[DFT-LDA] Nb2TiSnS4Se4 (#12): electronic density of states near the Fermi level (within about 0.4 eV) = 0.406 states/eV per atom, energy of mixing ΔE_mix (reference states: NbSnS2Se2 and NbTiS2Se2, both in space group P-3m1) = 31.12 meV/atom
[HISS] Ti3GaC (#65), neutral Ga_i, 30-atom cell (remark: doubtful: the average over energy may be far from the value at the Fermi level itself, and can even change the other way): electronic density of states near the Fermi level (within about 0.4 eV) = 0.399 states/eV per atom
[DFT (PBEsol)] Mg3ScNi4 (#123) (remark: doubtful: the average over energy may be far from the value at the Fermi level itself, and can even change the other way): electronic density of states near the Fermi level (within about 0.4 eV) = 0.537 states/eV per atom
[r²SCAN+SOC] Nb5Ru6Pd (#71): electronic density of states near the Fermi level (within about 0.4 eV) = 0.702 states/eV per atom
[WC] Co2Ni3Si10 (#139), Ge_Si (site 1 of 3), 10% Ge: electronic density of states near the Fermi level (within about 0.4 eV) = 0.190 states/eV per atom
[WC] Pt2In3 (#164), Ag_Pt, 16.7% Ag: electronic density of states near the Fermi level (within about 0.4 eV) = 0.274 states/eV per atom
[HSE06 hybrid DFT] L12 TaRh3 (#221), Ti_Rh, 1 in 24: electronic density of states near the Fermi level (within about 0.4 eV) = 0.370 states/eV per atom
[DFT (PBEsol)] Ti6FeIn2 (#189), W_Ti (13-fold site), 1 in 18: electronic density of states near the Fermi level (within about 0.4 eV) = 1.154 states/eV per atom
[v2-sregTM] Sc2FePt (#225): electronic density of states near the Fermi level (within about 0.4 eV) = 0.444 states/eV per atom
[HSE06 hybrid DFT] Y2Ir4GeSi3 (P-4m2), neutral Ir vacancy (site 2 of 3), 30-atom cell: electronic density of states near the Fermi level (within about 0.4 eV) = 0.396 states/eV per atom
[r2SCAN meta-GGA] rhombohedral Sb (R-3m), Pt substituting for Sb, 1 in 32: electronic density of states near the Fermi level (within about 0.4 eV) = 0.299 states/eV per atom
[TASK] Zr5Te4 (I4/m), Sb substituting for Zr (12-fold site), 1 in 15: electronic density of states near the Fermi level (within about 0.4 eV) = 0.510 states/eV per atom
[rev-vdW-DF2] Pt2Ag3 (#166), Cu_Ag (next to 6 Ag and 6 Pt), 1 in 21: electronic density of states near the Fermi level (within about 0.4 eV) = 0.404 states/eV per atom
[r2SCAN meta-GGA] HfZrN2 (#187), C_N, 25% C: electronic density of states near the Fermi level (within about 0.4 eV) = 0.244 states/eV per atom
[HSE06 hybrid DFT] SrAu11Cu (#2) (remark: doubtful): electronic density of states near the Fermi level (within about 0.4 eV) = 0.207 states/eV per atom
[r2SCAN meta-GGA] YZrSb (#139), neutral V_Zr, 30-atom cell: electronic density of states near the Fermi level (within about 0.4 eV) = 0.908 states/eV per atom